formula, system, method, remark, reaction energy of ligand uptake [eV]
bare monoclinic ZrO2(-111), "reaction Zr(acnac)2* + Hacnac(g) → Zr(acnac)3* + H* (on O) (acnac = 4-iminopent-2-en-2-olate) at a top Zr atom (originally bonded to 6 O), 1.33 nm² cell", r2SCAN+rVV10, not checked against measurements; a state may be metastable; crowded by its periodic images; the last uptake includes an O atom's return to its site, -0.82